Simulation summary

| formula | symmetry | method | static dielectric constant |
|---|---|---|---|
| KNa2N9 | C2/m, no. 12 | PBEsol | 4.9 |